DFT results

According to vdW-DF2, Pd<sub>3</sub>PtNi<sub>4</sub>Sn<sub>8</sub> (I4mm) has a density of states within about 0.4 eV of the Fermi level of 0.486 states/eV per atom.
According to MS1, ordered Hf<sub>2</sub>Se<sub>0.5</sub>S<sub>0.5</sub> (P-6m2) has a density of states within about 0.4 eV of the Fermi level of 0.437 states/eV per atom.
At the DFT (r2SCAN) level, C<sub>i</sub><sup>0</sup> in ScTaFe<sub>4</sub> (F-43m) (24-atom cell) shows a density of states within about 0.4 eV of the Fermi level of 0.563 states/eV per atom, a spin polarisation near the Fermi level of -7.14 %, a net spin moment of the cell of 28.41 μB and a largest spin moment on one atom of 2.546 μB.
At the DFT (r2SCAN) level, Fe<sub>Al</sub> (site 2 of 2) in Al<sub>4</sub>Zr<sub>2</sub>C<sub>5</sub> (R-3m) (1 in 12) shows a density of states within about 0.4 eV of the Fermi level of 0.139 states/eV per atom.
At the DFT (PBEsol) level, As<sub>P</sub><sup>0</sup> (site 2 of 2) in La<sub>6</sub>As<sub>2</sub>P<sub>3</sub>Se (P-1) (36-atom cell) shows a density of states within about 0.4 eV of the Fermi level of 0.231 states/eV per atom.
According to DFT (LDA), Bi<sub>Sn</sub> (site 2 of 4) in TaSn<sub>4</sub>S<sub>6</sub>Se<sub>4</sub> (P3m1) (1 in 12) has a density of states within about 0.4 eV of the Fermi level of 0.249 states/eV per atom.
At the hybrid DFT (HSE06) level, Ar<sub>i</sub><sup>0</sup> in Sc<sub>3</sub>S<sub>2</sub> (R-3m) (35-atom cell) shows a density of states within about 0.4 eV of the Fermi level of 0.442 states/eV per atom.
According to r2SCAN+SOC, RuPt (P4/nmm) has a density of states within about 0.4 eV of the Fermi level of 0.922 states/eV per atom.
At the DFT (r2SCAN) level, YAu<sub>2</sub>Ga<sub>2</sub> (Cmme) shows a density of states within about 0.4 eV of the Fermi level of 0.397 states/eV per atom.
At the r2SCAN+D3(BJ)-ATM level, Mo<sub>V</sub> in VRuRhZn (F-43m) (1 in 8) shows a density of states within about 0.4 eV of the Fermi level of 0.683 states/eV per atom.
At the DFT (r2SCAN) level, Nb<sub>4</sub>Ru<sub>4</sub>CN<sub>3</sub> (I4mm) shows a density of states within about 0.4 eV of the Fermi level of 0.600 states/eV per atom, a shear modulus (Hill average) of 163.7 GPa, a Young's modulus (Hill average) of 415.1 GPa, an energy of mixing from NbRuN and NbRuC in the P4/nmm structure of 1.924 meV/atom, a Poisson's ratio (Hill average) of 0.268 and a longitudinal speed of sound in a polycrystal of 7.357 km/s.
At the DFT (PBEsol) level, Hf<sub>2</sub>TaTiV<sub>4</sub>Ge<sub>4</sub> (Amm2) (remark: doubtful: the average over energy may be far from the value at the Fermi level itself, and can even change the other way) shows a density of states within about 0.4 eV of the Fermi level of 0.489 states/eV per atom.
According to DFT (LDA), O substituting for C (site 1 of 3) in W4MoC5 (P-6m2) (20% O) has a density of states within about 0.4 eV of the Fermi level of 0.186 states/eV per atom.
At the OFR2 level, NiCu<sub>5</sub>Al<sub>4</sub> (P3m1) shows a density of states within about 0.4 eV of the Fermi level of 0.493 states/eV per atom.
At the DFT (r2SCAN) level, a neutral Co vacancy (site 2 of 2) in CrFeCo2 (I-4m2) (32-atom cell) (remark: doubtful) shows a density of states within about 0.4 eV of the Fermi level of 0.795 states/eV per atom, a spin polarisation near the Fermi level of -57.64 %, a net spin moment of the cell of 18.47 μB and a largest spin moment on one atom of 3.031 μB.
According to DFT (r2SCAN), Ti<sub>3</sub>Ag<sub>2</sub> (I4/mmm) has a density of states within about 0.4 eV of the Fermi level of 1.036 states/eV per atom.
At the DFT (r2SCAN) level, P<sub>Te</sub> (next to 4 Te) in BiSbTe<sub>3</sub> (C2/m) (16.7% P) (remark: doubtful: it relaxed to a cell whose proportions differ from the given one's by over 8%) shows a density of states within about 0.4 eV of the Fermi level of 0.300 states/eV per atom.
At the MS-B86bl level, V<sub>3</sub>Ru<sub>5</sub> (Pbam) shows a density of states within about 0.4 eV of the Fermi level of 0.519 states/eV per atom.
At the r2SCAN+SOC level, Y<sub>i</sub><sup>0</sup> in Y<sub>2</sub>PTe (R-3m) (28-atom cell) shows a density of states within about 0.4 eV of the Fermi level of 0.391 states/eV per atom.
According to hybrid DFT (HSE06), Mn substituting for Ni (next to 9 Ni and 3 Si) in Ni5Si (P-62m) (1 in 30) has a density of states within about 0.4 eV of the Fermi level of 0.284 states/eV per atom, a spin polarisation near the Fermi level of -9.52 % and a largest spin moment on one atom of 3.783 μB.
According to rev-vdW-DF2, Al<sub>Mo</sub><sup>0</sup> (next to 12 Al) in WMo<sub>3</sub>Cu<sub>2</sub>Al<sub>10</sub> (Cmmm) (32-atom cell) has a density of states within about 0.4 eV of the Fermi level of 0.285 states/eV per atom.
At the hybrid DFT (HSE06) level, a neutral Y interstitial in YPt3P (Pm) (30-atom cell) shows a density of states within about 0.4 eV of the Fermi level of 0.309 states/eV per atom.
According to DFT (PBEsol), Pd<sub>Ni</sub> (site 2 of 3) in Mn<sub>2</sub>Pt<sub>3</sub>Ni<sub>5</sub> (P4/mmm) (20% Pd) has a density of states within about 0.4 eV of the Fermi level of 1.255 states/eV per atom, a spin polarisation near the Fermi level of -8.91 %, a net spin moment of the cell of 9.97 μB and a largest spin moment on one atom of 3.505 μB.
At the DFT (PBEsol) level, Gd<sub>La</sub> (site 2 of 3) in La<sub>5</sub>NS<sub>4</sub> (C2/m) (1 in 15) shows a density of states within about 0.4 eV of the Fermi level of 0.459 states/eV per atom, a spin polarisation near the Fermi level of -3.57 %, a net spin moment of the cell of 6.903 μB and a largest spin moment on one atom of 6.881 μB.
At the vdW-DF-cx level, La<sub>3</sub>Pt<sub>4</sub>Zn<sub>4</sub> (Immm) shows a density of states within about 0.4 eV of the Fermi level of 0.511 states/eV per atom.
Experiment gives Mn4N (Pm-3m) an ordered moment of 0.9 μB (for Mn, face-centre site). According to MS1, antiperovskite tetramanganese nitride has a density of states within about 0.4 eV of the Fermi level of 0.844 states/eV per atom, a spin polarisation near the Fermi level of -49.29 % and a largest spin moment on one atom of 3.875 μB.
According to DFT (PBEsol), Y<sub>7</sub>Au<sub>2</sub>Te<sub>2</sub> (Imm2) has a density of states within about 0.4 eV of the Fermi level of 0.961 states/eV per atom.
According to DFT (PBEsol), TaNbW<sub>2</sub>Co<sub>12</sub> (Fmm2) has a density of states within about 0.4 eV of the Fermi level of 1.103 states/eV per atom, a spin polarisation near the Fermi level of -11.12 %, a largest spin moment on one atom of 0.633 μB and an energy of mixing from TaWCo6 and NbWCo6 in the Pmm2 structure of -0.012 meV/atom.
According to AM05, N<sub>O</sub> (next to 1 Nb) in NbMoO<sub>5</sub> (P4/nmm) (1 in 20) has a density of states within about 0.4 eV of the Fermi level of 0.263 states/eV per atom.
According to DFT (r2SCAN), Mo<sub>Hf</sub> in hexagonal hafnium diboride (1 in 8) has a density of states within about 0.4 eV of the Fermi level of 0.156 states/eV per atom.
At the v2-sregTM level, V<sub>Sc</sub><sup>0</sup> (site 2 of 6) in MgSc<sub>3</sub>N (P1) (30-atom cell) shows a density of states within about 0.4 eV of the Fermi level of 0.983 states/eV per atom.
According to DFT (PBEsol), a neutral Mo vacancy in HfMoSi4 (P4/mmm) (24-atom cell) has a density of states within about 0.4 eV of the Fermi level of 0.390 states/eV per atom.